According to BLYP, a neutral Cr vacancy (V_Cr) in tetragonal CrN (I4/mmm) (periodic cell with 32 atoms) has a near-Fermi-level density of states (DOS, window half-width ≈ 0.4 eV) of 0.673 states/eV per atom, a DOS spin polarization near EF of 6.31 %, a total spin magnetic moment of the cell of 1.365 μ_B and a largest on-site spin moment of 2.060 μ_B.
According to rVV10, monoclinic Mo3VS8 (Pm) has a near-Fermi-level density of states (DOS, window half-width ≈ 0.4 eV) of 0.472 states/eV per atom.
According to DFT (PBE), tetragonal ZnIn2Pt (P4/mmm) has a near-Fermi-level density of states (DOS, window half-width ≈ 0.4 eV) of 0.315 states/eV per atom.
According to DFT (r2SCAN), a neutral N vacancy (site 2 of 4) in TiMoN2 (P3m1) (32-atom cell) has a near-Fermi-level density of states (DOS, window half-width ≈ 0.4 eV) of 0.444 states/eV per atom, a DOS spin polarization near EF of -5.24 %, a total spin magnetic moment of the cell of 3.401 μ_B and a largest on-site spin moment of 0.585 μ_B.
According to DFT (PBEsol), Mo6PtAl (Pm-3) has a near-Fermi-level density of states (DOS, window half-width ≈ 0.4 eV) of 0.653 states/eV per atom.
At the SCAN level, a substitutional B impurity at the N site (B_N) (site 1 of 2) in orthorhombic Hf4CN3 (Cmmm) (doped with 16.7% boron) shows a near-Fermi-level density of states (DOS, window half-width ≈ 0.4 eV) of 0.216 states/eV per atom.
At the DFT (PBE) level, hexagonal TaVSe4 (P-6m2) shows a near-Fermi-level density of states (DOS, window half-width ≈ 0.4 eV) of 0.548 states/eV per atom, a DOS spin polarization near EF of -14.09 % and a largest on-site spin moment of 1.156 μ_B.
At the DFT (r2SCAN) level, a neutral S vacancy (V_S) (site 2 of 5) in a sheet of Ti3S5Se (periodic cell with 27 atoms) shows a near-Fermi-level density of states (DOS, window half-width ≈ 0.4 eV) of 0.365 states/eV per atom.
According to DFT (PBE), a substitutional W impurity at the Ti site (W_Ti) in cubic Co4CrTi (F-43m) (site fraction 1/4) has a near-Fermi-level density of states (DOS, window half-width ≈ 0.4 eV) of 1.507 states/eV per atom, a DOS spin polarization near EF of -11.47 %, a total spin magnetic moment of the cell of 25.12 μ_B and a largest on-site spin moment of 2.488 μ_B.
According to DFT (r2SCAN), Cu substituting for Ni in NiAl2O4 (Fd-3m) (1 in 4) (remark: doubtful: the cells may differ in a second way, such as a distortion that only some of them made, so their differences needn't come from the stated change) has a near-Fermi-level density of states (DOS, window half-width ≈ 0.4 eV) of 0.189 states/eV per atom and a DOS spin polarization near EF of -99.63 %.
According to DFT (LDA), neutral Te on the Sn site (Te_Sn) (next to 3 S and 3 Te) in trigonal Sn2S3Te (P3m1) (periodic cell with 24 atoms) (remark: doubtful) has a near-Fermi-level density of states (DOS, window half-width ≈ 0.4 eV) of 0.233 states/eV per atom.
At the DFT (PBE) level, hexagonal AlRu3W3Si2 (P-62m) shows a near-Fermi-level density of states (DOS, window half-width ≈ 0.4 eV) of 0.823 states/eV per atom.
According to GFN1-xTB (tight binding), orthorhombic MoTiW2Se8 (Pmm2) (remark: doubtful: it relaxed to a cell whose proportions differ from the given one's by over 8%) has a near-Fermi-level density of states (DOS, window half-width ≈ 0.4 eV) of 0.405 states/eV per atom, a highest phonon frequency at q = 0 for the cell used in the calculation of 302.4 cm-1 and an enthalpy of mixing ΔH_mix from the Pmma end members WMoSe4 and WTiSe4 of 5.415 meV/atom.
At the DFT (PBEsol) level, a substitutional Sn impurity at the Ga site (Sn_Ga) in tetragonal GaFe3 (P4/mmm) (1-in-8 doping, with -0.75% equibiaxial strain parallel to (001)) shows a near-Fermi-level density of states (DOS, window half-width ≈ 0.4 eV) of 0.631 states/eV per atom, a DOS spin polarization near EF of -29.14 %, a total spin magnetic moment of the cell of 54.98 μ_B and a largest on-site spin moment of 2.342 μ_B.
According to AM05, rhombohedral Bi3Pd2Ru (R-3c) has a near-Fermi-level density of states (DOS, window half-width ≈ 0.4 eV) of 0.632 states/eV per atom.
According to RPBE, monoclinic GeCSi10 (Cm) has a near-Fermi-level density of states (DOS, window half-width ≈ 0.4 eV) of 0.061 states/eV per atom.